First-principles data

We ran DFT (r2SCAN) on vanadium-site Cd in L12 VIr₃ (substitution level 1/8) and found that its unit-cell edge length a is 3.825 Å, its average distance from the dopant site to its 12 nearest neighbors is 2.780 Å and its relative change in volume per atom is 1.248 %. When Cu-site Fe in MgCu₄In (F4̄3m, No. 216) (substitution level 1/16) is calculated with MACE-MPA-0 (machine-learned potential), the ΔE_sub is 0.8 eV. When Sn-site In in SnSi₂As₄ (P4̄2m, No. 111) (substitution level 1/4) is calculated with SCAN (remark: doubtful: it includes the strain energy of another functional's geometry), the ΔE_sub is 0.0 eV. We ran DFT (PBEsol) on SrPt₃Si₂ (101̄0) (P6₃/mmc, No. 194) (3.6 Å thin film) and found that its surface energy γ is 1.6 J/m2. We ran DFT (r2SCAN) on La₃IrNi₂Sn₃ (P6̄2m, No. 189) and found that its cell volume per atom is 23 Å^3/atom. When Pt-site Ag (next to 4 Co, 4 Ni and 4 Pt) in CoPt₂Ni₂ (I4mm, No. 107) (substitution level 1/10) is calculated with DFT (r2SCAN), the ΔE_sub is 1.0 eV. When the (100) surface of Na2AgAsS4 (I-4) (10.5 Å film) is calculated with DFT-LDA, the valence band maximum below the vacuum level is 5.8 eV. When LiNbFeSn (110) (F4̄3m, No. 216) (4.3 Å thin film) is calculated with DFT (PBEsol), the surface energy γ is 1.8 J/m2.